| Compound | Space group | Functional | Result |
|---|---|---|---|
| MgBeZn4Se6 | P3m1 | DFT-PBEsol | elastic stiffness c13 38.04 GPa; elastic stiffness c33 119.9 GPa; elastic stiffness c44 21.99 GPa; VRH Poisson's ratio 0.315; longitudinal wave velocity of the polycrystalline aggregate 4.519 km s⁻¹; polycrystalline transverse sound velocity 2.349 km s⁻¹ |
| NiAgCu2 | P4mm | DFT-PBEsol | elastic stiffness c13 157.2 GPa; elastic stiffness c33 172.8 GPa; elastic stiffness c44 94.54 GPa; polarization-averaged intraband plasma energy 5.865 eV; ωp (basal plane) 5.833 eV; intraband plasma frequency ωp (E ∥ c) 5.929 eV |